First-principles data

Crystal  Space group  System  Functional  Remark  Result
Sr2Pt3ZnGe4  P-4m2  -  GGA-PBEsol  -  density of states within about 0.2 eV of the Fermi level 0.427 states/eV per atom
1T-niobium disulfide  P-3m1, No. 164  -1.5% strain applied along the [0001] axis  r²SCAN+rVV10  -  density of states within about 0.2 eV of the Fermi level 0.601 states/eV per atom; mean Fermi velocity 4.553 10⁵ m/s
Cu6SiGe  Pmm2, No. 25  uniaxial strain ∥ [100]: -3%, transverse dimensions constant  r²SCAN  -  density of states within about 0.2 eV of the Fermi level 0.258 states/eV per atom; energy relative to the unstrained cell 9.531 meV/atom; uniaxial stress, positive in tension -8.452 GPa
GdYP2  R-3m  +1.2% biaxial strain in the (0001) plane  r²SCAN  -  density of states within about 0.2 eV of the Fermi level 0.076 states/eV per atom; spin polarisation near the Fermi level 31.79 %; largest spin moment on one atom 6.790 μB
NiCo4  Immm, No. 71  (100) plane strained biaxially by +1%  GGA-PBEsol  -  density of states within about 0.2 eV of the Fermi level 1.115 states/eV per atom; spin polarisation near the Fermi level -73.01 %; largest spin moment on one atom 1.642 μB; mean in-plane stress, positive in tension 4.507 GPa
SnSi2  P6_422, No. 181  -  WC  doubtful  density of states within about 0.2 eV of the Fermi level 0.533 states/eV per atom
In2Ag2Au  I4mm, No. 107  -  GGA-PBEsol  doubtful: the k-mesh, or the interpolation on it, may be too coarse  density of states within about 0.2 eV of the Fermi level 0.263 states/eV per atom
Pt3Pd2Cu  P-3m1  at 3 GPa  WC  -  density of states within about 0.2 eV of the Fermi level 1.528 states/eV per atom